Calculated properties

* oxygen-vacancy–hydrogen complex near the interface of an amorphous HfO₂ film on amorphous InGaZnO₄, 6.3 Å deep in a-InGaZnO₄, measured from interface 1: hybrid DFT (HSE06) (remark: one site in one model; the glass itself may hold the carrier; the passivant doesn't stay bonded at the defect; includes a wider rearrangement of the stack; its depth differs with its charge; this method missed its lab check) defect level (+3/+1) above EV of a-InGaZnO₄ 2.35 eV
* Br-precovered Mo(321) (6.3 Br per nm²) with adsorbed HCOOH, slab area 1.11 × 10⁻¹⁴ cm² per cell: rev-vdW-DF2 d(O_ads–Mo_surf), shortest 2.14 Å, d(C_ads–Mo_surf), shortest 2.34 Å, O–C bond length in the adsorbate 1.44 Å, C–H bond length in the adsorbate 1.11 Å, O–H bond length in the adsorbate 1.00 Å
* gas-phase dissociation YEt2(OH)⁻ (rearranged) → YEt(OH)⁻ + C2H5: ωB97M-V//ωB97X-D3(BJ) (remark: not checked against measurements) E_diss at 0 K 2.23 eV
* short-circuited W(110)/Hf₀.₅Zr₀.₅O₂(001)/W(110) capacitor with a polar Pca2_1 film, 8 cation planes thick, ordered alloy, bcc W strained to fit the film, abrupt single-domain model, polarization counted from cubic fluorite, with Sc in place of all the outermost cations and 1/2 O removed for each outermost cation at its top interface: LDA on r2SCAN+rVV10 geometries (remark: not checked against measurements; such voltages were far off in lab checks, mostly with the wrong sign) top-minus-bottom electron barrier asymmetry at D = 0, expressed as a voltage -0.12 V